DFT results

Compound	Space group	Case	Theory	Result
AgPt₃	P6̄m2, hexagonal	Au_Ag defect, 1 in 9	v2-sregTM	mean density of states in a window of roughly ±0.4 eV centred on EF 1.097 states/eV per atom
AgPS	Pnma, orthorhombic	(100) surface plane, 5.9 Å film	HISS	calculated band-gap energy 0.99 eV
Cd₄Mg₂S₃Se₃	P3m1, trigonal	neutral Seᵢ defect, 36-atom cell, from the pure elements	r2SCAN+D4	defect formation enthalpy ΔHf 1.60 eV
ZrGaAl2	P4/mmm	neutral Al vacancy, 32-atom cell, from the pure elements	MACE-MPA-0 (machine-learned potential)	defect formation enthalpy ΔHf 0.79 eV